DFT results

HSEsol run on Sc5Si3 in P63/mcm, In substituting for Sc (8-fold site), 1 in 30 finished: density of states within about 0.4 eV of the Fermi level = 0.428 states/eV per atom
BEEF-vdW run on Au₂Ca₂Zn, (100) thin film, approximately 11 Å thick, indexed in the unit cell of the ordered structure (remark: doubtful) finished: density of states within about 0.2 eV of the Fermi level = 0.453 states/eV per atom
r2SCAN run on CoGaHfNi in F4̄3m, substitutional aluminum impurity at the gallium site (Al(Ga)), substitution level 1/8 (remark: doubtful) finished: spin polarisation near the Fermi level = 22.34 %
HSE06 run on MnNb₂S₄Se₂ in P3m1 (remark: not the ground state) finished: largest spin moment on one atom = 3.780 μB
r2SCAN run on Al₅Ga in P3̄m1, (101̄0) facet, film 9.9 angstroms in thickness finished: mean distance to the nearest neighbour = 2.782 Å, distance between the film's outermost nuclei = 8.918 Å, shortest distance between two atoms = 2.761 Å
HSE06 run on Ir₅Ti₆W in Cmmm, neutral iridium monovacancy (V(Ir)) (site 1 of 3), simulation box of 36 atoms finished: density of states within about 0.4 eV of the Fermi level = 0.426 states/eV per atom
r2SCAN run on Ga₆Sr in P4/mmm, substitutional mercury impurity at the gallium site (Hg(Ga)) (3-fold site), substitution level 1/24 finished: density of states within about 0.4 eV of the Fermi level = 0.274 states/eV per atom
r2SCAN run on S₃Sc₈Se₃ in C2/m finished: density = 3.961 g/cm³, mean distance to the nearest neighbour = 2.576 Å, lattice constant a = 12.81 Å, lattice constant b = 7.472 Å, lattice constant c = 7.428 Å, β of the conventional cell = 125.2 °